DFT results

When ZnAlMoO<sub>4</sub> (#115) is calculated with DD-r²SCANH with spin-orbit coupling, the calculated band gap is 3.42 eV. When aluminum oxide hydroxide (AlO(OH)) (#87) is calculated with HSE06 hybrid DFT, the calculated band gap is 4.13 eV. We ran HSE06 hybrid DFT on Li24Hf12AsN23 (R3) and found that its calculated band gap is 2.44 eV. When Zr5Os4 (I-43m) is calculated with r2SCAN meta-GGA, the calculated band gap is 0.00 eV. When SbP<sub>3</sub>N<sub>6</sub> (#215) is calculated with r²SCAN+rVV10, the calculated band gap is 3.30 eV. We ran G0W0 with spin-orbit coupling on ZrSnO<sub>3</sub> (#148) and found that its calculated band gap is 3.91 eV. When AcInTe (#129) is calculated with DFT (PBEsol), the calculated band gap is 0.00 eV. We ran HSE06 hybrid DFT on ZnBe3Te4 (P-43m) and found that its calculated band gap is 2.71 eV.